Computed values

Sc6Ni5Ir (space group Cmmm)
functional: r2SCAN meta-GGA
dNN(Sc–Ni): 2.72 angstrom
dNN(Sc–Ir): 2.75 angstrom

C15H17NO4 (space group P-1)
functional: r2SCAN+rVV10
electron effective mass m*: 6.70 mₑ

Cs2Ce2HfSe6 (space group C2/m)
functional: r2SCAN+rVV10
average QTAIM atomic volume of Cs: 38.8 Å^3
average QTAIM atomic volume of Ce: 21.4 Å^3
average QTAIM atomic volume of Hf: 13.6 Å^3
average QTAIM atomic volume of Se: 38.4 Å^3

EuMg(CO3)2 (space group R-3)
functional: r2SCAN meta-GGA
net magnetization: 0.70 Bohr magnetons per atom

C15H17ClN2 (space group P-1)
functional: r2SCAN+rVV10
electron occupation of the 3p subshell per chlorine atom: 5.1
occupied Cl 3p band center relative to the valence band maximum: -3.29 eV

BaPdO2 (space group P4/mmm)
functional: r2SCAN meta-GGA
Fermi-level density of states: 0.38 per eV per atom

La2In3Si2 (space group C2/m)
functional: r2SCAN meta-GGA
reflectance at 450 nm: 55 %
reflectance at 550 nm: 58 %
reflectance at 633 nm: 60 %
reflectance at 650 nm: 61 %

LaYSc2Co (space group P4/mmm)
functional: r2SCAN meta-GGA
remark: metallic, and in good metals electrons carry most of the heat
B/G ratio: 1.78
longitudinal speed of sound: 4.65 km s⁻¹
S-wave velocity VS: 2.64 km s⁻¹
average sound velocity: 2.93 km s⁻¹
ΘD: 293 K
glass limit of κ_lat: 0.62 W/(m K)

Ba2Zn5Ga3 (space group P-4m2)
functional: r2SCAN meta-GGA
E_form: -0.32 eV/atom

CsTe4 (space group P21/c)
functional: r2SCAN+rVV10
modulus of rigidity: 7.7 GPa
modulus of elasticity: 20.2 GPa
Poisson ratio (ν): 0.31
crystal density: 5.27 g/cm3
hydrostatic bulk modulus: 17.5 GPa
universal elastic anisotropy (AU): 2.2

La3CuZn2 (space group Cmmm)
functional: r2SCAN meta-GGA
real part of the dielectric constant at a wavelength of 633 nm: -3.3
ε″(633 nm): 20

CaRu2Ga3 (space group P6/mmm)
functional: r2SCAN meta-GGA
average QTAIM charge of Ca: 1.40 e
average QTAIM charge of Ru: -0.78 e
average QTAIM charge of Ga: 0.05 e

Rb3U2NpO9 (space group P-3m1)
functional: r2SCAN+U
E_form: -3.07 eV/atom

BaErFe4O7 (space group C2)
functional: r2SCAN+U
principal EFG component Vzz at the Ba site: -9.34 ×10²¹ V/m²
asymmetry parameter η of the Ba EFG tensor: 0.79
Ba quadrupolar coupling magnitude: 53.3 MHz
highest Ba NQR frequency: 29.3 MHz

CaSc3Ag4 (space group P4/mmm)
functional: r2SCAN meta-GGA
mean ε2 over 800–2500 nm (interband only, no Drude term): 15

In2SnTe2 (space group C2/m)
functional: r2SCAN+rVV10
electron occupation of the 5s subshell per tellurium atom: 1.8
occupied Te 5s band center relative to the Fermi level: -11.49 eV
electron occupation of the 5p subshell per tellurium atom: 4.3
occupied Te 5p band center relative to the Fermi level: -3.01 eV

KNa2In3I6 (space group C2/m)
functional: r2SCAN+rVV10
calculated minimum direct band gap: 2.56 eV
calculated band gap with SOC: 2.46 eV

In5SnSb3Te (space group P1)
functional: r2SCAN+rVV10
C24: -6.3 GPa
C25: 0.1 GPa
C26: 0.1 GPa
C34: 6.6 GPa
C35: 0.1 GPa
C36: 0.1 GPa

Y2RuIrGe2 (space group Pmc21)
functional: r2SCAN meta-GGA
lightness in the CIE L*a*b* color space: 73
a*: 0.00
CIE 1976 b* coordinate: 1
C* (CIELAB color): 1

Cs3AgCr2O8 (space group P-3m1)
functional: r2SCAN meta-GGA
electron mass m* in the basal (ab) plane: 8.8 mₑ
effective mass of electrons along the crystallographic c axis: 5.3 mₑ

ScZn2Ge (space group P4/mmm)
functional: r2SCAN meta-GGA
average volume per atom: 16.3 Å³/atom

RbBe2ScCl8 (space group R-3)
functional: r2SCAN+rVV10
dNN(Be–Cl): 1.93 angstrom
dNN(Sc–Cl): 2.49 angstrom
dNN(Rb–Cl): 3.49 angstrom

NiHfF6 (space group R-3)
functional: r2SCAN+U
average QTAIM atomic volume of Ni: 8.7 Å^3
average QTAIM atomic volume of Hf: 9.8 Å^3
average QTAIM atomic volume of F: 15.4 Å^3

Ca6Pd2Al (space group Immm)
functional: r2SCAN meta-GGA
calculated E_gap: 0.00 eV